crystal, symmetry, case, functional, remark, result
AgAl2AsSe2, No. 119, -, DFT (r2SCAN), -, mean electron mass 0.19 m_e
VRu7, No. 225, -, DFT (r2SCAN), -, bulk modulus 317 GPa
Tl2HCl, P4/mmm, -, RPA@r2SCAN, doubtful: it includes the strain energy of another functional's geometry, energy of formation -0.23 eV/atom
C15 EuRh2, -, -2.4% biaxial strain parallel to (001), BEEF-vdW, -, "density of states within about 0.2 eV of the Fermi level 2.628 states/eV per atom; spin polarisation near the Fermi level 75.09 %; largest spin moment on one atom 6.506 μB; energy relative to the unstrained cell 11.74 meV/atom; mean in-plane stress, positive in tension -4.129 GPa"
Cu8Al3, No. 12, -, DFT-PBEsol, -, density of states within about 0.4 eV of the Fermi level 0.274 states/eV per atom
Hf5BSn3, No. 193, -, DFT (r2SCAN), -, density 11.84 g/cm³; mean distance to the nearest neighbour 2.682 Å; lattice constant a 8.434 Å; lattice constant c 5.733 Å; mean distance from the Hf site to its first shell of neighbours 2.786 Å
V2TaC2, No. 15, -, hybrid DFT (HSE06), -, volume 11.0 Å³/atom
Mg2HgZn2Te5, No. 119, -, DFT-PBEsol, -, volume 31.4 Å³/atom
In12C2P3N, No. 1, +1.2% biaxial strain parallel to (001), DFT (r2SCAN), -, lattice constant a 6.428 Å; lattice constant b 7.531 Å; lattice constant c 8.138 Å; density 6.687 g/cm³; mean distance to the nearest neighbour 2.463 Å; shortest distance from N to its first shell of neighbours 2.365 Å
Mg2Pt2Ga, Immm, -, DFT-PBEsol, -, density of states within about 0.2 eV of the Fermi level 0.310 states/eV per atom
TaVNi12Ga2, I4/mmm, -, DFT-PBEsol, -, volume 11.1 Å³/atom
SnCd3Se4, No. 139, -1% biaxial strain parallel to (001), DFT (r2SCAN), -, lattice constant a 5.724 Å; lattice constant c 11.55 Å; density 6.771 g/cm³; mean distance to the nearest neighbour 2.847 Å; shortest distance from Cd to its first shell of neighbours 2.821 Å; longest distance from Cd to its first shell of neighbours 2.888 Å